Simulation summary

cesium sodium zirconium fluoride CsNaZrF6 (P312); GGA-PBEsol; hole effective mass m_h* harmonically averaged over directions: 2.675 m₀; Hill-averaged shear modulus G_H: 7.95 GPa; Young's modulus (Voigt–Reuss–Hill average): 20.96 GPa; Poisson's ratio (Voigt–Reuss–Hill average): 0.318; longitudinal wave speed c_L in a polycrystal: 3.049 km s⁻¹